Relaxed structures from a DFT study of these cases, among others:
- the reaction ZrH* + F* + H2(g) → ZrH2* + HF(g) at the added Zr atom (originally bonded to 6 F) on β-ZrF4(100) with one added ZrF4 unit
- the reaction ZrH2* + 2 F* → ZrH2F2(g) at the added Zr atom (originally bonded to 6 F) on β-ZrF4(100) with one added ZrF4 unit
- the reaction Zr* + 4 F* → ZrF4(g) at the added Zr atom (originally bonded to 6 F) on β-ZrF4(100) with one added ZrF4 unit
- the reaction Zr* + 4 F* + 2 H2(g) → ZrH2F2(g) + 2 HF(g) at the added Zr atom (originally bonded to 6 F) on β-ZrF4(100) with one added ZrF4 unit
- the etch reaction ZrF4(s) + 2 H2(g) → ZrH2F2(g) + 2 HF(g) of bulk ZrF4 (C2/c)
- the reaction ZrH* + F* + SiH4(g) → ZrH2* + SiH3F(g) at the added Zr atom (originally bonded to 6 F) on β-ZrF4(100) with one added ZrF4 unit
- the reaction Zr* + 4 F* + 2 SiH4(g) → ZrH2F2(g) + 2 SiH3F(g) at the added Zr atom (originally bonded to 6 F) on β-ZrF4(100) with one added ZrF4 unit
- the added Zr atom (originally bonded to 6 F) carrying 1 H (the surface has 1 F fewer) on β-ZrF4(100) with one added ZrF4 unit

They can include metastable forms and reference structures, such as a clean host or a free molecule. Learned potentials proposed many of the starting structures, and made any amorphous part.

A slab (F130H2Zr33), relaxed in r2SCAN+rVV10 with the first 54 atoms held:
165
Lattice="12.5928 0 0 3.1541 12.1914 0 0 0 35" pbc="T T F"
F 8.293 0.229 6.013
F 3.203 1.425 6
F 3.574 6.325 6.014
F 11.076 7.521 6
F 10.513 4.226 6.604
F 6.764 6.041 6.618
F 5.794 10.322 6.604
F 14.638 12.137 6.617
F 1.495 4.386 6.896
F 9.369 10.482 6.896
F 5.878 0.895 7.079
F 13.751 6.991 7.079
F 4.005 3.724 7.285
F 11.879 9.819 7.285
Zr 4.113 1.719 7.613
Zr 2.83 5.574 7.57
Zr 11.987 7.815 7.613
Zr 10.704 11.67 7.57
F 10.845 2.102 8.087
F 6.126 8.197 8.088
F 8.74 5.354 8.188
F 4.021 11.45 8.188
F 11.486 5.972 8.32
F 6.767 12.068 8.32
F 4.787 5.819 8.4
F 12.66 11.915 8.4
Zr 11.532 0.152 8.48
Zr 10.416 4.125 8.471
Zr 6.812 6.248 8.48
Zr 5.697 10.221 8.471
F 7.436 0.999 9.049
F 2.662 2.151 9
F 2.717 7.094 9.049
F 10.536 8.247 9.001
F 0.376 1.393 9.327
F 5.309 2.244 9.284
F 8.855 3.015 9.265
F 12.305 3.808 9.312
F 6.688 4.335 9.289
F 8.249 7.488 9.327
F 13.182 8.34 9.285
F 4.135 9.111 9.265
F 7.586 9.904 9.312
F 14.561 10.431 9.289
F 2.225 4.56 9.396
F 10.1 10.656 9.396
F 10.72 0.757 10.428
Zr 7.088 2.545 10.386
Zr 1.327 2.974 10.4
F 10.132 5.055 10.414
F 6.001 6.853 10.428
Zr 2.369 8.641 10.386
Zr 9.201 9.069 10.4
F 5.413 11.15 10.414
F 14.059 7.041 11.413
F 9.719 7.292 11.416
F 6.209 0.993 11.49
F 1.836 1.196 11.456
F 8.649 1.63 11.473
F 3.091 3.355 11.496
F 5.601 3.504 11.533
F 8.033 4.026 11.483
F 13.409 4.637 11.548
F 3.921 7.749 11.516
F 10.985 9.417 11.468
F 3.307 10.147 11.484
F 8.671 10.762 11.514
F 12.284 2.463 11.564
F 7.559 8.564 11.554
F 13.497 9.563 11.555
Zr 9.383 5.412 12.341
F 7.487 6.174 12.307
Zr 4.669 11.487 12.345
F 12.229 0.104 12.36
Zr 10.607 1.474 12.353
F 10.295 3.494 12.387
Zr 5.912 7.566 12.392
F 5.578 9.601 12.41
F 12.993 11.783 12.724
F 5.085 5.706 12.824
F 11.397 5.681 12.786
F 6.669 11.818 12.768
F 10.591 11.309 13.014
Zr 12.157 9.926 13.129
F 4.645 1.792 13.226
Zr 4.306 3.803 13.16
F 2.684 5.174 13.211
Zr 13.399 5.991 13.152
F 12.459 7.882 13.181
Zr 8.685 12.053 13.189
F 2.219 7.456 13.804
F 9.272 1.8 13.947
F 9.371 6.815 13.886
F 1.495 0.621 13.993
F 2.627 2.798 13.99
F 6.292 3.63 13.995
F 13.049 4.009 14.017
F 8.654 4.38 14.036
F 8.36 10.142 13.96
F 6.91 1.167 14.107
F 11.784 1.839 14.091
F 7.112 7.919 14.05
F 4.626 7.96 14.054
F 10.569 9.057 14.075
F 14.027 9.779 14.091
F 3.905 10.419 14.09
Zr 0.968 2.311 15.117
Zr 7.844 2.768 15.102
F 4.2 4.439 15.116
F 12.936 6.226 15.119
Zr 3.036 8.804 15.076
F 12.046 10.988 15.058
F 4.827 0.171 15.168
Zr 8.897 8.401 15.238
F 10.716 7.417 15.867
F 3.452 6.918 16.038
F 9.68 10.332 15.999
F 9.642 3.198 16.072
F 0.187 0.685 16.231
F 6.05 2.268 16.193
F 1.903 3.841 16.225
F 8.074 6.701 16.157
F 13.974 8.266 16.186
F 7.221 9.25 16.2
F 8.331 1.025 16.262
F 2.631 1.428 16.254
F 15.035 10.433 16.401
F 12.171 3.054 16.494
F 7.413 4.224 16.504
F 4.573 9.128 16.517
Zr 11.186 11.284 16.89
Zr 3.351 5.115 17.021
F 5.407 5.571 17.049
F 11.9 9.352 16.981
Zr 4.535 1.2 17.051
Zr 12.398 7.201 17.093
H 9.188 8.463 17.185
F 11.558 5.358 17.338
F 6.889 11.477 17.342
F 4.07 3.193 17.438
F 14.098 5.963 17.427
F 6.349 0.122 17.504
F 13.07 11.692 17.684
Zr 10.682 3.477 17.95
Zr 7.284 5.78 17.886
Zr 6.016 9.712 17.871
Zr 15.147 11.818 17.87
F 6.31 7.65 18.026
F 4.513 11.264 17.957
F 9.184 4.951 18.133
H 10.748 7.422 18.289
F 11.68 1.514 18.441
F 9.246 2.355 18.554
F 13.004 7.838 18.788
F 10.607 10.43 18.761
F 4.415 1.151 18.935
F 3.556 5.36 18.874
F 7.887 9.695 18.916
F 8.392 7.048 19.237
Zr 9.634 8.653 19.175
F 6.653 4.787 19.352
F 15.006 10.987 19.547
F 11.488 3.944 19.594
F 5.343 9.478 19.616
F 10.235 8.458 20.95

A slab (F130H2Zr33), relaxed in r2SCAN+rVV10 with the first 54 atoms held:
165
Lattice="12.5928 0 0 3.1541 12.1914 0 0 0 35" pbc="T T F"
F 8.293 0.229 6.013
F 3.203 1.425 6
F 3.574 6.325 6.014
F 11.076 7.521 6
F 10.513 4.226 6.604
F 6.764 6.041 6.618
F 5.794 10.322 6.604
F 14.638 12.137 6.617
F 1.495 4.386 6.896
F 9.369 10.482 6.896
F 5.878 0.895 7.079
F 13.751 6.991 7.079
F 4.005 3.724 7.285
F 11.879 9.819 7.285
Zr 4.113 1.719 7.613
Zr 2.83 5.574 7.57
Zr 11.987 7.815 7.613
Zr 10.704 11.67 7.57
F 10.845 2.102 8.087
F 6.126 8.197 8.088
F 8.74 5.354 8.188
F 4.021 11.45 8.188
F 11.486 5.972 8.32
F 6.767 12.068 8.32
F 4.787 5.819 8.4
F 12.66 11.915 8.4
Zr 11.532 0.152 8.48
Zr 10.416 4.125 8.471
Zr 6.812 6.248 8.48
Zr 5.697 10.221 8.471
F 7.436 0.999 9.049
F 2.662 2.151 9
F 2.717 7.094 9.049
F 10.536 8.247 9.001
F 0.376 1.393 9.327
F 5.309 2.244 9.284
F 8.855 3.015 9.265
F 12.305 3.808 9.312
F 6.688 4.335 9.289
F 8.249 7.488 9.327
F 13.182 8.34 9.285
F 4.135 9.111 9.265
F 7.586 9.904 9.312
F 14.561 10.431 9.289
F 2.225 4.56 9.396
F 10.1 10.656 9.396
F 10.72 0.757 10.428
Zr 7.088 2.545 10.386
Zr 1.327 2.974 10.4
F 10.132 5.055 10.414
F 6.001 6.853 10.428
Zr 2.369 8.641 10.386
Zr 9.201 9.069 10.4
F 5.413 11.15 10.414
F 6.225 0.948 11.44
F 14.066 7.049 11.443
F 9.707 7.291 11.44
F 1.831 1.19 11.45
F 8.645 1.644 11.495
F 3.083 3.338 11.497
F 5.623 3.488 11.539
F 8.027 4.054 11.465
F 13.38 4.653 11.527
F 3.909 7.739 11.488
F 10.974 9.445 11.496
F 3.304 10.158 11.457
F 12.288 2.458 11.565
F 7.554 8.558 11.553
F 13.494 9.556 11.569
F 8.69 10.727 11.566
Zr 9.378 5.39 12.346
Zr 4.665 11.485 12.341
F 12.216 0.103 12.382
Zr 10.605 1.465 12.375
F 10.296 3.485 12.371
F 7.484 6.193 12.368
Zr 5.884 7.563 12.363
F 5.558 9.582 12.382
F 5.086 5.691 12.73
F 11.388 5.679 12.787
F 6.673 11.776 12.765
F 12.967 11.775 12.772
F 4.615 1.793 13.109
F 2.69 5.167 13.111
Zr 13.405 5.979 13.141
Zr 4.32 3.823 13.165
F 12.471 7.875 13.201
Zr 12.161 9.904 13.184
F 10.575 11.288 13.165
Zr 8.686 12.093 13.17
F 9.357 6.764 13.935
F 1.532 0.652 13.973
F 6.899 1.275 13.986
F 9.31 1.798 13.994
F 13.116 4.038 14.017
F 8.659 4.321 14.028
F 2.174 7.333 13.973
F 4.556 7.878 13.976
F 10.492 8.956 14.022
F 3.897 10.437 14.025
F 11.828 1.89 14.078
F 2.708 2.824 14.064
F 6.239 3.651 14.058
F 7.067 8.005 14.054
F 14.109 9.752 14.058
F 8.35 10.188 14.094
F 4.835 0.258 15.091
Zr 1.019 2.31 15.118
F 4.185 4.632 15.074
F 12.712 6.234 15.119
Zr 3.085 8.822 15.115
Zr 7.817 2.742 15.152
Zr 8.809 8.397 15.151
F 12.058 10.638 15.155
F 8.029 6.747 16.145
F 10.509 7.524 16.117
F 13.832 8.289 16.141
F 4.862 9.282 16.093
F 12.752 0.671 16.184
F 8.233 0.913 16.199
F 6.078 2.227 16.245
F 9.681 3.119 16.152
F 1.918 3.972 16.214
F 3.417 7.079 16.237
F 2.576 1.482 16.29
F 9.777 9.947 16.296
F 12.251 3.061 16.481
F 7.49 4.268 16.456
F 7.445 9.127 16.508
F 15.238 10.278 16.569
Zr 12.327 7.147 16.978
Zr 4.506 1.127 17.064
Zr 3.419 5.155 17.055
F 11.329 5.29 17.086
F 5.388 5.763 17.088
Zr 11.222 11.201 17.069
F 6.771 11.45 17.108
F 13.288 11.789 17.24
F 4.1 3.209 17.342
F 11.963 9.184 17.435
F 9.382 12.145 17.419
F 13.996 6.089 17.512
Zr 10.763 3.335 17.894
Zr 5.938 9.657 17.95
Zr 15.221 11.836 17.91
Zr 7.357 5.819 17.998
F 4.563 11.411 18.181
H 9.046 6.966 18.344
F 9.168 4.65 18.37
F 6.541 7.672 18.382
F 11.955 1.621 18.504
F 9.482 2.091 18.545
F 4.282 8.942 18.617
F 4.289 1.106 18.922
F 3.432 5.256 18.924
F 11.7 6.999 18.896
F 11.34 11.245 18.934
F 6.516 4.424 18.984
F 11.343 4.393 19.504
F 6.863 10.155 19.509
F 14.722 11.132 19.572
H 7.98 6.121 19.855
Zr 9.928 6.162 19.96
F 9.991 7.785 20.897
F 9.556 4.984 21.399
